Crystal; Space group; Functional; Linear thermal expansion coefficient α_a at room temperature [×10⁻⁶ K⁻¹]; b-axis CTE at room temperature [×10⁻⁶ K⁻¹]; Axial thermal expansivity α_c at room temperature [×10⁻⁶ K⁻¹]
Ba3Nb2O7; #139; r2SCAN meta-GGA; 8.6; 8.6; 8.8